First-principles data

We ran r²SCAN on monoclinic TaPd8Zn2 (No. 12) and found that its ħω_p (intraband, unscreened) is 3.38 eV, its minimum Drude plasma frequency over polarization directions is 2.94 eV, its plasmonic quality factor −ε1/ε2 at 633 nm is 0.01, its solar absorptivity of the opaque material is 37 %, its T_vis of a 10 nm film is 15 % and its bandwidth of hyperbolic dispersion is 0.00 eV.
We ran r²SCAN on ScMgPdIn (F-43m) and found that its ħω_p (intraband, unscreened) is 2.43 eV, its position of the lowest plasmon resonance is 12.55 eV, its plasmonic quality factor −ε1/ε2 at 633 nm is 0.13, its solar absorptivity of the opaque material is 50 %, its T_vis of a 10 nm film is 31 % and its average interband contribution to Im(ε) in the 800–2500 nm range is 16.
When rhombohedral MgAg5 (No. 155) is calculated with r²SCAN, the ħω_p (intraband, unscreened) is 8.18 eV, the minimum Drude plasma frequency over polarization directions is 8.04 eV, the position of the lowest plasmon resonance is 7.31 eV, the plasmonic quality factor −ε1/ε2 at 633 nm is 4.4, the solar absorptivity of the opaque material is 11 % and the T_vis of a 10 nm film is 44 %.
When monoclinic Ca2Pd2Ag3 (No. 12) is calculated with r²SCAN, the ħω_p (intraband, unscreened) is 4.57 eV, the minimum Drude plasma frequency over polarization directions is 4.16 eV, the position of the lowest plasmon resonance is 8.27 eV, the plasmonic quality factor −ε1/ε2 at 633 nm is 0.49, the solar absorptivity of the opaque material is 38 % and the T_vis of a 10 nm film is 42 %.
We ran r²SCAN on tetragonal ScZr2Ru3 (No. 123) and found that its ħω_p (intraband, unscreened) is 5.27 eV, its minimum Drude plasma frequency over polarization directions is 5.07 eV, its position of the lowest plasmon resonance is 11.73 eV, its solar absorptivity of the opaque material is 46 %, its T_vis of a 10 nm film is 25 % and its bandwidth of hyperbolic dispersion is 0.00 eV.
When CaMg6Al (Amm2) is calculated with r²SCAN, the ħω_p (intraband, unscreened) is 5.01 eV, the minimum Drude plasma frequency over polarization directions is 4.67 eV, the position of the lowest plasmon resonance is 11.12 eV, the plasmonic quality factor −ε1/ε2 at 633 nm is 2.1, the solar absorptivity of the opaque material is 16 % and the T_vis of a 10 nm film is 27 %.
We ran r²SCAN on tetragonal YHf4Zn5 (No. 123) and found that its ħω_p (intraband, unscreened) is 2.46 eV, its minimum Drude plasma frequency over polarization directions is 1.50 eV, its position of the lowest plasmon resonance is 14.88 eV, its solar absorptivity of the opaque material is 45 %, its T_vis of a 10 nm film is 19 % and its bandwidth of hyperbolic dispersion is 0.00 eV.
We ran r²SCAN on monoclinic Ca2LaNi2 (No. 15) and found that its ħω_p (intraband, unscreened) is 2.11 eV, its minimum Drude plasma frequency over polarization directions is 1.99 eV, its position of the lowest plasmon resonance is 10.33 eV, its plasmonic quality factor −ε1/ε2 at 633 nm is 0.28, its solar absorptivity of the opaque material is 43 % and its T_vis of a 10 nm film is 31 %.
When monoclinic CaMg9Ni3 (No. 12) is calculated with r²SCAN, the ħω_p (intraband, unscreened) is 4.46 eV, the minimum Drude plasma frequency over polarization directions is 4.00 eV, the position of the lowest plasmon resonance is 11.44 eV, the plasmonic quality factor −ε1/ε2 at 633 nm is 0.51, the solar absorptivity of the opaque material is 28 % and the T_vis of a 10 nm film is 21 %.
We ran r²SCAN on La2RuAgGa (P21/m) and found that its ħω_p (intraband, unscreened) is 2.97 eV, its minimum Drude plasma frequency over polarization directions is 2.45 eV, its position of the lowest plasmon resonance is 12.39 eV, its plasmonic quality factor −ε1/ε2 at 633 nm is 0.09, its solar absorptivity of the opaque material is 40 % and its T_vis of a 10 nm film is 24 %.
When monoclinic VW2Mo2 (No. 12) is calculated with r²SCAN, the ħω_p (intraband, unscreened) is 6.92 eV, the minimum Drude plasma frequency over polarization directions is 6.53 eV, the position of the lowest plasmon resonance is 10.88 eV, the plasmonic quality factor −ε1/ε2 at 633 nm is 0.01, the solar absorptivity of the opaque material is 36 % and the T_vis of a 10 nm film is 17 %.
When C14 YMg2 (No. 194) is calculated with r²SCAN, the ħω_p (intraband, unscreened) is 3.25 eV, the minimum Drude plasma frequency over polarization directions is 3.05 eV, the position of the lowest plasmon resonance is 11.32 eV, the plasmonic quality factor −ε1/ε2 at 633 nm is 0.34, the solar absorptivity of the opaque material is 35 % and the T_vis of a 10 nm film is 37 %.
When YZr3N4 (Cmmm) is calculated with r²SCAN, the ħω_p (intraband, unscreened) is 6.81 eV, the minimum Drude plasma frequency over polarization directions is 6.71 eV, the position of the lowest plasmon resonance is 2.75 eV, the width of the transparency window above the plasmon is 0.11 eV, the plasmonic quality factor −ε1/ε2 at 633 nm is 7.6 and the solar absorptivity of the opaque material is 18 %.
When tetragonal Ta4NiRh (No. 97) is calculated with r²SCAN, the ħω_p (intraband, unscreened) is 3.13 eV, the minimum Drude plasma frequency over polarization directions is 3.02 eV, the position of the lowest plasmon resonance is 19.88 eV, the plasmonic quality factor −ε1/ε2 at 633 nm is 0.07, the solar absorptivity of the opaque material is 37 % and the T_vis of a 10 nm film is 16 %.
When Au (Fm-3m) is measured, the plasma energy is 8.6 eV (Drude fit to optical data). We ran r²SCAN on hcp gold (No. 194) and found that its ħω_p (intraband, unscreened) is 9.11 eV, its minimum Drude plasma frequency over polarization directions is 9.00 eV, its position of the lowest plasmon resonance is 22.75 eV, its interband threshold energy Eib is 1.73 eV, its plasmonic quality factor −ε1/ε2 at 633 nm is 2.7 and its solar absorptivity of the opaque material is 21 %.
We ran r²SCAN on Y2Zr3Ir2 (C2/m) and found that its ħω_p (intraband, unscreened) is 3.11 eV, its minimum Drude plasma frequency over polarization directions is 2.44 eV, its position of the lowest plasmon resonance is 13.74 eV, its plasmonic quality factor −ε1/ε2 at 633 nm is 0.00, its solar absorptivity of the opaque material is 42 % and its T_vis of a 10 nm film is 26 %.
When tetragonal LaTcSiN (No. 129) is calculated with r²SCAN, the ħω_p (intraband, unscreened) is 3.67 eV, the minimum Drude plasma frequency over polarization directions is 1.71 eV, the position of the lowest plasmon resonance is 14.53 eV, the interband threshold energy Eib is 0.30 eV, the solar absorptivity of the opaque material is 54 % and the T_vis of a 10 nm film is 33 %.
We ran r2SCAN+rVV10 on tetragonal CuAuTe2 (No. 122) and found that its ħω_p (intraband, unscreened) is 4.75 eV, its minimum Drude plasma frequency over polarization directions is 4.66 eV, its position of the lowest plasmon resonance is 2.61 eV, its width of the transparency window above the plasmon is 0.30 eV, its plasmonic quality factor −ε1/ε2 at 633 nm is 3.2 and its solar absorptivity of the opaque material is 30 %.
We ran r²SCAN on LaPdGaGe2 (I-4m2) and found that its ħω_p (intraband, unscreened) is 3.13 eV, its minimum Drude plasma frequency over polarization directions is 3.01 eV, its position of the lowest plasmon resonance is 14.47 eV, its solar absorptivity of the opaque material is 40 %, its T_vis of a 10 nm film is 19 % and its bandwidth of hyperbolic dispersion is 0.00 eV.
When cubic ScRh3B (No. 221) is calculated with r²SCAN, the ħω_p (intraband, unscreened) is 3.68 eV, the position of the lowest plasmon resonance is 14.16 eV, the solar absorptivity of the opaque material is 47 %, the T_vis of a 10 nm film is 14 % and the average interband contribution to Im(ε) in the 800–2500 nm range is 16.
We ran r²SCAN on hexagonal Ti2Mn3Al (No. 194) and found that its ħω_p (intraband, unscreened) is 1.83 eV, its position of the lowest plasmon resonance is 17.61 eV, its plasmonic quality factor −ε1/ε2 at 633 nm is 0.04, its solar absorptivity of the opaque material is 42 %, its T_vis of a 10 nm film is 20 % and its average interband contribution to Im(ε) in the 800–2500 nm range is 42.
We ran r²SCAN on orthorhombic Ca2Ga3Si (No. 25) and found that its ħω_p (intraband, unscreened) is 3.53 eV, its minimum Drude plasma frequency over polarization directions is 3.28 eV, its position of the lowest plasmon resonance is 13.60 eV, its interband threshold energy Eib is 0.82 eV, its solar absorptivity of the opaque material is 56 % and its T_vis of a 10 nm film is 18 %.
We ran r²SCAN on orthorhombic YNiAl2 (No. 65) and found that its ħω_p (intraband, unscreened) is 5.14 eV, its minimum Drude plasma frequency over polarization directions is 2.83 eV, its position of the lowest plasmon resonance is 14.32 eV, its plasmonic quality factor −ε1/ε2 at 633 nm is 0.36, its solar absorptivity of the opaque material is 40 % and its T_vis of a 10 nm film is 39 %.
When orthorhombic PtAgAu4 (No. 65) is calculated with r²SCAN, the ħω_p (intraband, unscreened) is 6.65 eV, the minimum Drude plasma frequency over polarization directions is 6.26 eV, the plasmonic quality factor −ε1/ε2 at 633 nm is 0.58, the solar absorptivity of the opaque material is 31 %, the T_vis of a 10 nm film is 30 % and the bandwidth of hyperbolic dispersion is 0.00 eV.